{"formula": "MgSe₂TeZn₂", "sg": "Cm", "xc": "evGW@r2SCAN", "calculated band gap E_g [eV]": 2.12}
{"formula": "BIn₂P₃", "sg": "I4̄m2", "case": "+3% uniaxial strain along [001]", "xc": "SOGGA", "average volume per atom [Å3/atom]": 20.0}
{"formula": "LiNbO3-type zinc tin trioxide", "sg": "R3c", "case": "+4.5% uniaxial strain along [1-100], other dimensions held", "xc": "DFT (PBEsol)", "remark": "without LO-TO splitting", "highest optical phonon frequency at Γ [cm^-1]": 625}
{"formula": "MgO₄Zn₃", "sg": "Cmmm", "case": "-3.6% uniaxial strain along [100]", "xc": "DFT (PBEsol)", "E_strained − E_unstrained [meV atom⁻¹]": 9.467, "σ_uniaxial (tensile > 0) [GPa]": -8.509}